Crystal; Symmetry; experiment; Theory; Formation energy [eV per atom]
CeHfCo4B4; P4/mmm; -; DFT-r2SCAN; -0.52
Li4ZrNbN4; P2/m; -; DFT-r2SCAN; -1.12
K2Pd3O4; Fddd; -; r2SCAN+rVV10; -0.90
CsSH; I4/m; CsSH (Pm-3m): formation enthalpy -263.2 kJ/mol; DFT-r2SCAN; -0.94